Computed values

Compound, Space group, System, Method, Result
lanthanum stannate, Fd-3m, "Ta substitutional on La (Ta_La), 1 in 8", r²SCAN, unit cell dimension a 10.70 Å; per-atom volume change ΔV/V_0 -0.867 %
Ge3SiO8, C2, -, r²SCAN, calculated largest spacing between adjacent energy levels near the Fermi level 4.584 eV; calculated E_LUMO − E_HOMO 4.584 eV